Simulation summary

Bi4Sc5Te [I4/m] by r²SCAN+rVV10 → imaginary part of the interband dielectric function at 3 eV 15, imaginary part of the interband dielectric function at 5 eV 8.0
InTi3 [Pm-3m] by r²SCAN → imaginary part of the interband dielectric function at 3 eV 14, imaginary part of the interband dielectric function at 5 eV 6.1
As3Ni4SbSr2 [P-4m2] by r²SCAN → imaginary part of the interband dielectric function at 3 eV 7.3, imaginary part of the interband dielectric function at 5 eV 7.2
Sc4SnC2As [P-6m2] by r²SCAN → imaginary part of the interband dielectric function at 0.5 eV 2.5, imaginary part of the interband dielectric function at 0.75 eV 2.5, imaginary part of the interband dielectric function at 1 eV 6.6, imaginary part of the interband dielectric function at 1.25 eV 13, imaginary part of the interband dielectric function at 1.5 eV 19, imaginary part of the interband dielectric function at 2 eV 18
LaNRu2Si2 [I4/mmm] by r²SCAN → imaginary part of the interband dielectric function at 0.5 eV 26, imaginary part of the interband dielectric function at 0.75 eV 41, imaginary part of the interband dielectric function at 1 eV 22, imaginary part of the interband dielectric function at 1.25 eV 21, imaginary part of the interband dielectric function at 1.5 eV 14, imaginary part of the interband dielectric function at 2 eV 12
Ir5Nb2Ni [Amm2] by r²SCAN → imaginary part of the interband dielectric function at 3 eV 35, imaginary part of the interband dielectric function at 5 eV 13
Ga3Mg3Ru2 [P-62m] by r²SCAN → imaginary part of the interband dielectric function at 0.5 eV 60, imaginary part of the interband dielectric function at 0.75 eV 44, imaginary part of the interband dielectric function at 1 eV 40, imaginary part of the interband dielectric function at 1.25 eV 25, imaginary part of the interband dielectric function at 1.5 eV 22, imaginary part of the interband dielectric function at 2 eV 16
AlPdSc [Pnma] by r²SCAN → imaginary part of the interband dielectric function at 0.5 eV 48, imaginary part of the interband dielectric function at 0.75 eV 44, imaginary part of the interband dielectric function at 1 eV 41, imaginary part of the interband dielectric function at 1.25 eV 30, imaginary part of the interband dielectric function at 1.5 eV 26, imaginary part of the interband dielectric function at 2 eV 21
Ir2La4Se [R-3m] by r²SCAN+rVV10 → imaginary part of the interband dielectric function at 0.5 eV 79, imaginary part of the interband dielectric function at 0.75 eV 34, imaginary part of the interband dielectric function at 1 eV 24, imaginary part of the interband dielectric function at 1.25 eV 24, imaginary part of the interband dielectric function at 1.5 eV 25, imaginary part of the interband dielectric function at 2 eV 5.8
IrMg4PtSn2 [P-6m2] by r²SCAN → imaginary part of the interband dielectric function at 3 eV 11, imaginary part of the interband dielectric function at 5 eV 7.7
Sr2Pt3Zn4Al [P-4m2] by r²SCAN → imaginary part of the interband dielectric function at 0.5 eV 90, imaginary part of the interband dielectric function at 0.75 eV 54, imaginary part of the interband dielectric function at 1 eV 36, imaginary part of the interband dielectric function at 1.25 eV 21, imaginary part of the interband dielectric function at 1.5 eV 19, imaginary part of the interband dielectric function at 2 eV 15
TiWSi [Pnma] by r²SCAN → imaginary part of the interband dielectric function at 0.5 eV 67, imaginary part of the interband dielectric function at 0.75 eV 39, imaginary part of the interband dielectric function at 1 eV 32, imaginary part of the interband dielectric function at 1.25 eV 28, imaginary part of the interband dielectric function at 1.5 eV 24, imaginary part of the interband dielectric function at 2 eV 24
CaPdPt8Sr2 [R-3m] by r²SCAN → imaginary part of the interband dielectric function at 3 eV 10, imaginary part of the interband dielectric function at 5 eV 5.4
VMn5Si2 [R-3m] by r²SCAN → imaginary part of the interband dielectric function at 3 eV 32, imaginary part of the interband dielectric function at 5 eV 8.8
Zr5Ru6Zn [Immm] by r²SCAN → imaginary part of the interband dielectric function at 3 eV 24, imaginary part of the interband dielectric function at 5 eV 15
CuGe3Y3 [C2/m] by r²SCAN → imaginary part of the interband dielectric function at 3 eV 13, imaginary part of the interband dielectric function at 5 eV 9.1